Simulation summary

compound & system & functional & remark & ¹⁷O quadrupole coupling C_Q (eQV_zz/h) [MHz] & quadrupole asymmetry parameter η \\
\hline
InGaZnO4 with an amorphous structure & O atom (bonded to 1 In, 1 Ga and 1 Zn; 3.47 Å from the defect) at interstitial H (charge -1; as a hydroxyl; nearest metals Zn at 2.4 Å, Zn at 2.6 Å, In at 2.8 Å, In at 2.8 Å and In at 2.9 Å) & r²SCAN & such values missed their lab check; a learned potential made the glass; it may ionize in a larger cell; metals trap two of the electrons, and in HSE06 such forms are almost never as stable as charge +1 & 5.20 & 0.89 \\